According to r²SCAN+SOC, the (100) surface of Pt2Cu [Cmcm] (7.5 Å film) (remark: doubtful: it includes the strain energy of another functional's geometry) has an E_surf of 1.98 J/m2. According to HSE06 hybrid DFT, the point defect Zn_{Ga} in GaIr2Y5 [No. 69] (substituted fraction x = 1/4) has a DOS within ~0.4 eV of EF of 0.743 states/eV per atom.